Compound & Symmetry & Theory & Result \\
\hline
V4CrGa & C2/m & r²SCAN & V 3d PDOS at E_F (states/eV/V atom) 0.73; Cr 3d PDOS at E_F (states/eV/Cr atom) 0.77; Ga 4s PDOS at E_F (states/eV/Ga atom) 0.014; Ga 4p PDOS at E_F (states/eV/Ga atom) 0.15 \\
NaCa5O6 & C2/m & r²SCAN & Ca 3d PDOS at E_F (states/eV/Ca atom) 0.052; O 2p PDOS at E_F (states/eV/O atom) 1.19 \\
orthorhombic Y6CuZn5 & Cmmm, No. 65 & r²SCAN & Y 4d PDOS at E_F (states/eV/Y atom) 1.21; Cu 3d PDOS at E_F (states/eV/Cu atom) 0.14; Zn 3d PDOS at E_F (states/eV/Zn atom) 0.019 \\
tetragonal CaCo2Ge2 & I4/mmm, No. 139 & r²SCAN & Ca 3d PDOS at E_F (states/eV/Ca atom) 0.20; Co 3d PDOS at E_F (states/eV/Co atom) 0.49; Ge 4s PDOS at E_F (states/eV/Ge atom) 0.028; Ge 4p PDOS at E_F (states/eV/Ge atom) 0.18 \\
hexagonal LaYPd4Ge2 & P-6m2, No. 187 & r²SCAN & La 5d PDOS at E_F (states/eV/La atom) 0.76; La 4f PDOS at E_F (states/eV/La atom) 0.091; Y 4d PDOS at E_F (states/eV/Y atom) 0.47; Pd 4d PDOS at E_F (states/eV/Pd atom) 0.26; Ge 4s PDOS at E_F (states/eV/Ge atom) 0.030; Ge 4p PDOS at E_F (states/eV/Ge atom) 0.78 \\
tetragonal Sr2Ni3CuSb4 & P-4m2, No. 115 & r²SCAN & Sr 4d PDOS at E_F (states/eV/Sr atom) 0.27; Ni 3d PDOS at E_F (states/eV/Ni atom) 0.62; Cu 3d PDOS at E_F (states/eV/Cu atom) 0.12; Sb 5s PDOS at E_F (states/eV/Sb atom) 0.045; Sb 5p PDOS at E_F (states/eV/Sb atom) 0.39 \\
tetragonal VNi14Ge & P4/mmm, No. 123 & r²SCAN & V 3d PDOS at E_F (states/eV/V atom) 0.88; Ni 3d PDOS at E_F (states/eV/Ni atom) 1.20; Ge 4s PDOS at E_F (states/eV/Ge atom) 0.023; Ge 4p PDOS at E_F (states/eV/Ge atom) 0.30 \\
trigonal Ba3Cu4P4 & P-3m1, No. 164 & r²SCAN & Ba 5d PDOS at E_F (states/eV/Ba atom) 0.25; Cu 3d PDOS at E_F (states/eV/Cu atom) 0.30; P 3p PDOS at E_F (states/eV/P atom) 0.66 \\
tetragonal YNi2Si2 & P4/nmm, No. 129 & r²SCAN & Y 4d PDOS at E_F (states/eV/Y atom) 0.61; Ni 3d PDOS at E_F (states/eV/Ni atom) 0.52; Si 3p PDOS at E_F (states/eV/Si atom) 0.32 \\
orthorhombic La3RuPd2 & Cmmm, No. 65 & r²SCAN & La 5d PDOS at E_F (states/eV/La atom) 0.55; La 4f PDOS at E_F (states/eV/La atom) 0.068; Ru 4d PDOS at E_F (states/eV/Ru atom) 0.66; Pd 4d PDOS at E_F (states/eV/Pd atom) 0.15 \\
monoclinic RhAu2In2Bi2 & C2/m, No. 12 & r²SCAN & Rh 4d PDOS at E_F (states/eV/Rh atom) 0.51; Au 5d PDOS at E_F (states/eV/Au atom) 0.089; In 5s PDOS at E_F (states/eV/In atom) 0.11; In 5p PDOS at E_F (states/eV/In atom) 0.28; Bi 6s PDOS at E_F (states/eV/Bi atom) 0.045; Bi 6p PDOS at E_F (states/eV/Bi atom) 0.42 \\
trigonal CaLaPd2Zn2 & P-3m1, No. 164 & r²SCAN & Ca 3d PDOS at E_F (states/eV/Ca atom) 0.53; La 5d PDOS at E_F (states/eV/La atom) 1.59; La 4f PDOS at E_F (states/eV/La atom) 0.092; Pd 4d PDOS at E_F (states/eV/Pd atom) 0.17; Zn 3d PDOS at E_F (states/eV/Zn atom) 0.008 \\
monoclinic La3In2Al2 & C2/m, No. 12 & r²SCAN & La 5d PDOS at E_F (states/eV/La atom) 1.01; La 4f PDOS at E_F (states/eV/La atom) 0.065; In 5s PDOS at E_F (states/eV/In atom) 0.018; In 5p PDOS at E_F (states/eV/In atom) 0.43; Al 3p PDOS at E_F (states/eV/Al atom) 0.27 \\
pyrochlore Cd2Re2O7 & - & r²SCAN & Cd 4d PDOS at E_F (states/eV/Cd atom) 0.005; Re 5d PDOS at E_F (states/eV/Re atom) 0.72; O 2p PDOS at E_F (states/eV/O atom) 0.13 \\
rhombohedral V3Cr3Ga2 & R32, No. 155 & r²SCAN & V 3d PDOS at E_F (states/eV/V atom) 0.48; Cr 3d PDOS at E_F (states/eV/Cr atom) 0.45; Ga 4s PDOS at E_F (states/eV/Ga atom) 0.027; Ga 4p PDOS at E_F (states/eV/Ga atom) 0.20 \\
tetragonal SrY4Mg5 & P4/mmm, No. 123 & r²SCAN & Sr 4d PDOS at E_F (states/eV/Sr atom) 0.93; Y 4d PDOS at E_F (states/eV/Y atom) 1.28 \\
HfTi2Mn & Immm & r²SCAN & Hf 5d PDOS at E_F (states/eV/Hf atom) 0.34; Ti 3d PDOS at E_F (states/eV/Ti atom) 0.68; Mn 3d PDOS at E_F (states/eV/Mn atom) 0.29 \\
PdPtAgSb & F-43m & r²SCAN & Pd 4d PDOS at E_F (states/eV/Pd atom) 0.26; Pt 5d PDOS at E_F (states/eV/Pt atom) 0.35; Ag 4d PDOS at E_F (states/eV/Ag atom) 0.059; Sb 5s PDOS at E_F (states/eV/Sb atom) 0.072; Sb 5p PDOS at E_F (states/eV/Sb atom) 0.42 \\
hexagonal Ti4Zn3 & P6/mmm, No. 191 & r²SCAN & Ti 3d PDOS at E_F (states/eV/Ti atom) 1.21; Zn 3d PDOS at E_F (states/eV/Zn atom) 0.018 \\
orthorhombic SrPd & Pnma, No. 62 & r²SCAN & Sr 4d PDOS at E_F (states/eV/Sr atom) 0.15; Pd 4d PDOS at E_F (states/eV/Pd atom) 0.065 \\
tetragonal VCo2Ir & P4/mmm, No. 123 & r²SCAN & V 3d PDOS at E_F (states/eV/V atom) 0.31; Co 3d PDOS at E_F (states/eV/Co atom) 0.89; Ir 5d PDOS at E_F (states/eV/Ir atom) 0.34 \\
triclinic Cr19S30 & P-1, No. 2 & r²SCAN & Cr 3d PDOS at E_F (states/eV/Cr atom) 0.25; S 3p PDOS at E_F (states/eV/S atom) 0.29 \\
orthorhombic Fe3NiRh4 & Pmmm, No. 47 & r²SCAN & Fe 3d PDOS at E_F (states/eV/Fe atom) 0.60; Ni 3d PDOS at E_F (states/eV/Ni atom) 1.47; Rh 4d PDOS at E_F (states/eV/Rh atom) 0.30 \\
Y4Au2In5 & P2/m & r²SCAN & Y 4d PDOS at E_F (states/eV/Y atom) 0.80; Au 5d PDOS at E_F (states/eV/Au atom) 0.068; In 5s PDOS at E_F (states/eV/In atom) 0.044; In 5p PDOS at E_F (states/eV/In atom) 0.39 \\
rhombohedral Ca2Pt6SiB & R-3m, No. 166 & r²SCAN & Ca 3d PDOS at E_F (states/eV/Ca atom) 0.13; Pt 5d PDOS at E_F (states/eV/Pt atom) 0.14; Si 3p PDOS at E_F (states/eV/Si atom) 0.18; B 2p PDOS at E_F (states/eV/B atom) 0.21 \\
orthorhombic TaPdAu & Imm2, No. 44 & r²SCAN & Ta 5d PDOS at E_F (states/eV/Ta atom) 0.74; Pd 4d PDOS at E_F (states/eV/Pd atom) 0.21; Au 5d PDOS at E_F (states/eV/Au atom) 0.075 \\
BaIn6Sn2 & P4/mmm & r²SCAN & Ba 5d PDOS at E_F (states/eV/Ba atom) 0.46; In 5s PDOS at E_F (states/eV/In atom) 0.15; In 5p PDOS at E_F (states/eV/In atom) 0.28; Sn 5s PDOS at E_F (states/eV/Sn atom) 0.062; Sn 5p PDOS at E_F (states/eV/Sn atom) 0.40 \\
monoclinic VNiSi & P21/m, No. 11 & r²SCAN & V 3d PDOS at E_F (states/eV/V atom) 1.02; Ni 3d PDOS at E_F (states/eV/Ni atom) 0.39; Si 3p PDOS at E_F (states/eV/Si atom) 0.11 \\
monoclinic RhPt2Ga8 & C2/m, No. 12 & r²SCAN & Rh 4d PDOS at E_F (states/eV/Rh atom) 0.56; Pt 5d PDOS at E_F (states/eV/Pt atom) 0.19; Ga 4s PDOS at E_F (states/eV/Ga atom) 0.060; Ga 4p PDOS at E_F (states/eV/Ga atom) 0.22 \\
monoclinic W3Al4Ge2 & C2, No. 5 & r²SCAN & W 5d PDOS at E_F (states/eV/W atom) 0.64; Al 3p PDOS at E_F (states/eV/Al atom) 0.073; Ge 4s PDOS at E_F (states/eV/Ge atom) 0.015; Ge 4p PDOS at E_F (states/eV/Ge atom) 0.048 \\
orthorhombic Ca4PdAu3 & Pmm2, No. 25 & r²SCAN & Ca 3d PDOS at E_F (states/eV/Ca atom) 0.35; Pd 4d PDOS at E_F (states/eV/Pd atom) 0.090; Au 5d PDOS at E_F (states/eV/Au atom) 0.033 \\
La2InSb & Cmcm & r2SCAN+rVV10 & La 5d PDOS at E_F (states/eV/La atom) 0.66; La 4f PDOS at E_F (states/eV/La atom) 0.040; In 5s PDOS at E_F (states/eV/In atom) 0.005; In 5p PDOS at E_F (states/eV/In atom) 0.27; Sb 5s PDOS at E_F (states/eV/Sb atom) 0.001; Sb 5p PDOS at E_F (states/eV/Sb atom) 0.057 \\